Compound & Symmetry & System & Theory & Remark & Electron work function [eV] \\
\hline
Pt4Ni5 & C2/m, #12 & (110) surface, 13.3 Å thick & hybrid DFT (HSE06) & - & 4.63 \\
Ca3Mg3In2Ga & P-62m, #189 & (10-10) surface, 6.9 Å thick & HSE12 & - & 2.91 \\
HfAgGe2 & P4/nmm, #129 & (101) surface, 7.1 Å thick & hybrid DFT (HSE06) & doubtful & 4.76 \\
FeCoNi3 & Cmcm, #63 & (001) surface, 6.9 Å thick & DFT (r2SCAN) & - & 4.64 \\
NiSbAs & Pmn21, #31 & (010) surface, 9.8 Å thick & SCAN+rVV10 & doubtful & 4.63 \\
AgCuF6 & R-3, #148 & (11-20) surface, 10.5 Å thick & DFT (PBEsol) & - & 8.79 \\
ZrCo4Ge6 & I-42m, #121 & (001) surface, 12.8 Å thick & DFT (r2SCAN) & - & 5.07 \\
Ta2AlO6 & P42/mnm, #136 & (100) surface, 7.0 Å thick & DFT (PBEsol) & - & 4.18 \\
Hf3Ir2CuAl3 & P-62m, #189 & (10-10) surface, 18.6 Å thick & hybrid DFT (HSE06) & - & 4.11 \\
TiCo & Pnma, #62 & (100) surface, 13.0 Å thick & optB88-vdW & - & 3.06 \\
Cu3Sn & - & thin (0001)-oriented layer, ~8 Å thick, outermost Sn replaced by Al & DFT (PBEsol) & - & 4.82 \\
SrAu2Al2 & I4/mmm, #139 & (100) surface, 8.6 Å thick & DFT (r2SCAN) & - & 3.73 \\
FeRh4Si2 & R-3m, #166 & (10-11) surface, 10.4 Å thick & DFT (PBEsol) & - & 4.55 \\
Pd6AgZn2 & Fmmm, #69 & (010) surface, 10.9 Å thick & DFT (LDA) & - & 5.31 \\
InSb2Te4 & R-3m, #166 & two-dimensional structure, 2L & MS-PBEl & - & 4.48 \\
MgTiAu4 & P4/mmm, #123 & (110) surface, 4.8 Å thick & MS1 & - & 4.60 \\
Ti2Si & I4/mcm, #140 & (100) surface, 9.1 Å thick & hybrid DFT (HSE06) & - & 2.79 \\
Sc4InGaN2 & P-6m2, #187 & (11-20) surface, 8.0 Å thick & DFT (PBEsol) & - & 2.91 \\
MgLaPd4In2 & R-3m, #166 & (11-20) surface, 9.1 Å thick & DFT (r2SCAN) & - & 4.01 \\
Ti4N5 & I4/m, #87 & (100) surface, 6.6 Å thick & hybrid DFT (HSE06) & - & 2.93 \\
MgZrRhZn & F-43m, #216 & (110) surface, 6.8 Å thick & r2SCAN-L & - & 3.86 \\
Ba2IrO6 & Fm-3m & (110) surface, 5.7 Å film & DFT (r2SCAN) & - & 5.21 \\
Ni2GaS3 & Cc & (010) surface, 16.2 Å film & r2SCAN+rVV10 & - & 5.56 \\
MnPtCuAl & F-43m, #216 & (110) surface, 4.2 Å thick & DFT (PBEsol) & - & 4.47 \\